Computed values

crystal  system  functional  remark  result
hydroxylated (-111) face of monoclinic-phase HfO2 bearing 2.3 terminal and 2.3 bridging OH groups per square nanometer  F atom (bonded to Mo; F-Mo 1.83 Å; one of 2 alike) of intact adsorbed MoF6, θ = 0.76 nm⁻²  PBEsol ΔSCF on r²SCAN+rVV10 geometries  its lab check passed, but had no case like this; partly dissociated, with a bond stretched by over 18%  F 1s core ionization energy (relative to the vacuum level of the surface with no adsorbate, calibrated using one experimental peak) 690.02 eV
amorphous Al2O3 with a surface OH density of 7.2 nm⁻²  F atom (in a molecule with no bond to the surface; bonded to C; one of 3 alike) of intact adsorbed CF3COOH, θ = 0.90 nm⁻²  r²SCAN ΔSCF on r²SCAN+rVV10 geometries  its lab check passed, but had no case like this; one small patch, and a learned potential made the glass; the surface is metastable, as it has a lower form; at best metastable, as a reacted form is lower  F 1s core ionization energy (relative to the vacuum level of the surface with no adsorbate, calibrated using one experimental peak) 693.59 eV
bare Si(100), with buckled dimers (p(2×2))  F atom (bonded to Si of the surface; one of 3 alike) of reacted SF4 (split into FS (on Si) and 3 × F (on Si)), coverage 0.85 per nm²  HSE06 ΔSCF on r²SCAN+rVV10 geometries  its lab check passed, but had no case like this; other products may be lower  F 1s core ionization energy (relative to the vacuum level of the surface with no adsorbate, calibrated using one experimental peak) 690.26 eV
clean Ru(0001)  F atom (bonded to Si, and to Ru of the surface) of intact adsorbed SiMe3F, θ = 0.99 nm⁻²  RPBE ΔSCF on r²SCAN+rVV10 geometries  its lab check passed, but had no case like this; at best metastable, as a reacted form is lower  F 1s binding energy (referenced to the Fermi level, calibrated to one measured line) 685.87 eV